InSb (F-43m) with Sn replacing 3.12% of the In atoms (4.5×10²⁰ cm⁻³), periodic array of neutral dopants, at the undoped r2SCAN+rVV10 lattice, no spin-orbit coupling
functional: TASK on r2SCAN geometries
remark: the same calculation in HSE06 missed its lab check; the sampled k-points may miss some valleys
electron optical mass: 0.179 m0
plasma energy Ep without background dielectric screening: 1.86 eV